Simulation summary

## BeO (beryllium oxide) in #186, (0001) surface plane, 21.9 Å WZ slab, stepped termination (2D cell 5.39 Å, 5.39 Å, 60°), Be site 0.43 Å inward of one face's outermost atom
r²SCAN results
remark: may depend on the slab's thickness
Bader effective charge Q: 1.74 e
shortest beryllium-oxygen distance: 1.533 Å

## SrO (strontium oxide) in #225, (111) surface plane, stepped cleavage, slab 17.9 Å thick, in-plane lattice vectors of 7.30 and 7.30 Å at 60° to each other, strontium atom 2.16 Å deeper than the top atom of one face
r²SCAN results
remark: may depend on the slab's thickness
Bader effective charge Q: 1.57 e
shortest strontium-oxygen distance: 2.469 Å

## HfSi$_2$ (hafnium disilicide) in #63, (110) surface plane, C49, cell axes c < a < b, slab thickness 17.7 Å, cut between planes separated by 0.70 Å leaving Si outermost on both sides, surface reconstructed in 3.64 × 15.05 Å, Si atom 0.01 Å under the top atom of one face
r²SCAN results
remark: r2SCAN probably overstates the clean faces' magnetism; may depend on the slab's thickness; the slab may have begun to change phase, so it may depend on the thickness
Bader effective charge Q: -0.06 e
shortest Si-Si interatomic distance: 2.325 Å
atomic magnetic moment: 0.00 μB

## Ir in Fm-3m, (210) surface, 15.5 Å slab, with a stepped cut in a cell of 4.71 × 7.19 Å at 77°, for the Ir atom 1.43 Å below the outermost atom
r²SCAN results
Bader effective charge Q: -0.06 e
shortest Ir-Ir interatomic distance: 2.591 Å

## HfO$_2$ (hafnium oxide) in #29, (010) surface plane, polar orthorhombic structure, axes b < c < a, 20.1 Å slab, with a stepped cut in a cell of 5.24 × 10.10 Å, for the O atom 0.39 Å below the outermost atom
r²SCAN results
Bader effective charge Q: -1.24 e
shortest oxygen-hafnium distance: 1.956 Å

## Si (silicon) in #194, (0001) surface plane, hexagonal-diamond structure, 19.0 Å slab, cut between atomic planes 2.37 Å apart, reconstructed in a cell of 3.83 × 6.63 Å, for the Si atom 1.30 Å below the outermost atom
r²SCAN results
remark: may depend on the slab's thickness
Bader effective charge Q: 0.00 e
shortest Si-Si interatomic distance: 2.312 Å